Calculated properties

[rev-vdW-DF2] β-Si3N4(0001) with NH2 and NH coverages of 6.0 and 6.0 nm⁻², band of the wag of NH2 bonded to Hf and Si (the 4th highest in wavenumber of 4 such; one mode per cell) at the reacting site after the step N-H* + HfBr4 → N-HfBr3* + HBr, cell area 1.5 nm² (remark: not checked against measurements; the product may have lower forms; less sure, as it couples to atoms that were held): IR intensity per cell with the field normal to the surface = 6.3 km/mol
[a mean-field microkinetic model on optB88-vdW//rev-vdW-DF2 (worse than guessing on published processes)] thermal ALD of W on W(110) using WCl5 and H2O, doses: 10 Pa for 2 s then 100 Pa for 10 s, with 5 s purges (remark: this model missed its lab check; saturation is unsure, as dense layers rebuild the surface; no growth of W, with solid W17O47 favoured; that may be false, as this functional puts deposition too far uphill): net W loading per cycle at T = 200 °C = 0.00 atoms/nm², net W loading per cycle at T = 300 °C = 0.00 atoms/nm², net W loading per cycle at T = 400 °C = 0.00 atoms/nm²
[DD-r2SCAN] theta-alumina, F(O) defect, on O bonded to 3 Al at 1.79 Å on average, magnetization 1 μB per cell at charge 0 and 0 μB per cell at charge -1, not the lowest-energy form at charge -1 (remark: one charge is never the lowest (negative U)): ΔQ (0/-1) = 3.07 amu^½ Å, maximum ionic displacement between the 0 and -1 charge states = 0.51 Å
[LAK on r2SCAN geometries] a-InGaZnO (In:Ga:Zn = 5:1:6), O atom (bonded to 1 In and 3 Zn; 3.63 Å from the defect) at interstitial H (charge -1; as a hydroxyl; nearest metals Zn at 2.5 Å, Zn at 2.6 Å, Ga at 2.7 Å, In at 2.7 Å and In at 2.8 Å) (remark: such values missed their lab check; a learned potential made the glass; it may ionize in a larger cell; metals trap two of the electrons, and in HSE06 such forms are almost never as stable as charge +1; includes a lasting rearrangement of the glass): NQCC C_Q for ¹⁷O = 2.75 MHz
[transition-state theory on RPBE//r2SCAN+rVV10] clean (110)-oriented InAs surface, reaction Te (adatom) + As (top layer) → Te (top layer) + As (adatom) (an adatom's exchange into the top layer), 1.57 nm² surface cell (remark: not checked against measurements; this method's largest rise lies between other states): log10 of the rate coefficient for crossing the barrier, in s⁻¹, at 400 °C = 8.7, log10 of the rate coefficient for crossing the barrier, in s⁻¹, at 550 °C = 9.4, log10 of the rate coefficient for crossing the barrier, in s⁻¹, at 700 °C = 9.9
[PBEsol on rescaled r2SCAN geometries] zirconium disilicide (Cmcm), S(i) migration, resting state: S_Si + kicked-out Si (remark: not checked against measurements): diffusion barrier in the (010) plane without zero-point correction = 1.08 eV, migration energy Em within the (010) plane including r2SCAN ZPE = 1.07 eV
[LAK on r2SCAN geometries] a-InGaZnO (In:Ga:Zn = 3:1:1), O atom (bonded to 2 In, 1 Ga and 1 Zn; 2.54 Å from the defect) at an O vacancy with one H 2.2 Å away (charge -1; as H on metal; the missing O was bonded to 2 In and 1 Zn; the metals nearest to the vacant site are In at 1.6 Å, Zn at 1.7 Å, In at 2.4 Å, Ga at 3.3 Å and In at 3.5 Å) (remark: such values missed their lab check; a learned potential made the glass; it may ionize in a larger cell; metals trap two of the electrons, and in HSE06 such forms are almost never as stable as charge +1): NQCC C_Q for ¹⁷O = -3.30 MHz
[r2SCAN] ZB gallium arsenide, Ta(Ga) defect, in the q = +2 charge state: distance of the tantalum atom from its nominal lattice position = 0.00 Å
[HSE06-D3(BJ)//r2SCAN+rVV10] amorphous Si2N2O with 1.7 NH2, 3.4 OH and 3.4 NH per nm², etch step (*N)(*O)2SiF + HF(g) + NH3(g) → (*N)(*O)SiF2 + *OH + NH3(g) (HF breaking the Si-O back bond, with NH3 as the proton's relay), at the Si that starts bonded to F at 1.59, O at 1.62, O at 1.62 and N at 1.70 Å, whose 1.62 Å bond breaks, 1.18 nm² cell (remark: not checked against measurements; its edge-sharing tetrahedra may be unusually reactive; one patch of a glass that a learned potential made; one site of one small amorphous model; the surface is metastable, as it has a lower form): overall reaction energy (isolated reactants to isolated products) = -0.32 eV, ΔE (separated reactants → adsorbed products) = -1.19 eV, E_des of the gaseous product = 0.87 eV
[r2SCAN+rVV10] perovskite-type KTaO3 in which niobium replaces 4 of the tantalum atoms in 8 formula units, one quasi-random supercell, relaxed to zero stress, SG Cc (remark: not checked against measurements): VBM O fraction = 1, Nb character of the CBM = 0.57, Ta character of the CBM = 0.32, O character of the CBM = 0.10
[RPBE] vanadium trialuminide (I4/mmm), Vac(Al)-N(i), D0_22 phase, vacant Al 4d site (remark: not checked against measurements): E_f − E_f,min for N sites, Al-rich limit bounded by zero native defect formation energy = 1.80 eV, E_f − E_f,min for N sites, V-rich limit bounded by zero native defect formation energy = 0.39 eV, E_f − E_f,min for N sites at mid-range chemical potentials = 0.74 eV
[HSE06] interstitial O near the SiO2/Si0.75Ge0.25(001) interface, with Si0.75Ge0.25 strained to match Si, 8.5 Å into the Si0.75Ge0.25 from interface 1, bonded to 2 Si at charge 0 (remark: one site in one model; shallow levels aren't counted): thermodynamically stable charge state for all Fermi levels in the Si0.75Ge0.25 gap = 0.00 e
[LAK on r2SCAN geometries] amorphous indium zinc oxide with an atomic In:Zn ratio of 1:2, O atom (bonded to 2 In and 2 Zn; 3.20 Å from the defect) at interstitial H (charge -1; as H on metal; nearest metals In at 1.9 Å, Zn at 2.0 Å, In at 2.2 Å, In at 3.2 Å and In at 3.2 Å) (remark: such values missed their lab check; a learned potential made the glass; usually not the lowest form at this charge): NQCC C_Q for ¹⁷O = 2.07 MHz
[HSE06 on r2SCAN+rVV10 geometries] polar o-HfO2 co-doped on the cation sublattice with Sc (12.5%) and Mo (6.25%), all stresses relaxed to zero, one SQS model Hf26Sc4Mo2O64, homogeneous (not domain-wall) switching with polar and spacer layers swapped (remark: another path to the same state is lower): calculated energy band gap (at the transition state) = 3.4 eV
[RPBE] Cl diffusion along the Σ17 (410)[001] symmetric tilt grain boundary in fcc Cu (remark: the same calculation in r2SCAN missed its lab check; may depend on the cell's width): total activation energy for diffusion along [001] = 1.09 eV, activation energy in the easiest direction minus the bulk value = -0.16 eV, difference between grain-boundary and bulk activation energies plus segregation energy (lowest-barrier direction) = -1.55 eV
[transition-state theory with Eckart tunneling on ωB97M-V//ωB97X-D3(BJ)] the gas-phase ligand exchange Ru(CH3)Cp(CO)2 + AlCl3 → RuCpCl(CO)2 + Al(CH3)Cl2 (remark: not checked against measurements): base-10 logarithm of the high-pressure-limit probability of reaction per collision at 100 °C = -9.5, base-10 logarithm of the high-pressure-limit probability of reaction per collision at 200 °C = -8.7, base-10 logarithm of the high-pressure-limit probability of reaction per collision at 300 °C = -8.2, base-10 logarithm of the high-pressure-limit probability of reaction per collision at 400 °C = -7.8